compound & symmetry & case & observed & method & result \\
\hline
BiAsSe & C2/m, no. 12 & under an applied pressure of 1 GPa & - & r2SCAN+D3(BJ) & unit-cell parameter a 5.704 Å; lattice parameter b 5.639 Å; unit-cell parameter c 10.00 Å; ρ$_{calc}$ 7.493 g/cm3; mean nearest-neighbour distance 2.680 Å; shortest As–neighbor distance in the first coordination shell 2.452 Å \\
RuPdGa$_2$ & Fm-3m, no. 225 & - & - & r²SCAN & unit-cell parameter a 6.055 Å; ρ$_{calc}$ 10.38 g/cm3; mean nearest-neighbour distance 2.622 Å \\
SrCu$_3$O$_4$ & Cmmm, no. 65 & under uniaxial strain of -1% in the [010] direction & - & r²SCAN & unit-cell parameter a 5.489 Å; lattice parameter b 10.81 Å; unit-cell parameter c 3.568 Å; ρ$_{calc}$ 5.371 g/cm3; mean nearest-neighbour distance 2.009 Å; shortest Sr–neighbor distance in the first coordination shell 2.636 Å \\
ordered In$_{0.5}$Al$_{0.25}$Ga$_{0.25}$As$_{0.5}$Sb$_{0.5}$ & Pm, no. 6 & (001) biaxial strain, ε = -3% & - & r²SCAN & unit-cell parameter a 5.931 Å; lattice parameter b 4.192 Å; unit-cell parameter c 8.864 Å; ρ$_{calc}$ 5.422 g/cm3; mean nearest-neighbour distance 2.550 Å; shortest In–neighbor distance in the first coordination shell 2.606 Å \\
rock-salt PbSe & Fm-3m, no. 225 & under uniaxial strain of -1.2% in the [111] direction & unstrained PbSe (Fm-3m): density 8.3 g/cm³; unstrained PbSe (cubic, Fm-3m): a = 6.117 Å & HSE06 & unit-cell parameter a 6.164 Å; ρ$_{calc}$ 8.119 g/cm3; mean nearest-neighbour distance 3.082 Å; shortest Pb–neighbor distance in the first coordination shell 3.082 Å; maximum first-shell bond length around lead 3.082 Å; average transverse strain 0.405 % \\
PbCdSn$_2$Se$_4$ & P2/m, no. 10 & (001) biaxial strain, ε = +1.6% & - & r²SCAN & unit-cell parameter a 7.421 Å; lattice parameter b 4.302 Å; unit-cell parameter c 7.246 Å; ρ$_{calc}$ 6.669 g/cm3; mean nearest-neighbour distance 2.974 Å; shortest Cd–neighbor distance in the first coordination shell 2.938 Å \\
stannite Cu2CdSiTe4 & I-42m & - & a = 6.073 Å (tetragonal), density 5.8811 g/cm³ (tetragonal, calculated from X-ray cell) & r²SCAN & unit-cell parameter a 6.148 Å; unit-cell parameter c 11.85 Å; ρ$_{calc}$ 5.768 g/cm3; mean nearest-neighbour distance 2.595 Å; shortest Cu–neighbor distance in the first coordination shell 2.575 Å; maximum first-shell bond length around copper 2.575 Å \\
ordered PtSe$_{1.5}$Te$_{0.5}$ & P3m1, no. 156 & - & - & r2SCAN+D3(BJ) & unit-cell parameter a 3.820 Å; unit-cell parameter c 10.29 Å; ρ$_{calc}$ 9.635 g/cm3; mean nearest-neighbour distance 2.558 Å; shortest Se–neighbor distance in the first coordination shell 2.534 Å; maximum first-shell bond length around selenium 2.560 Å \\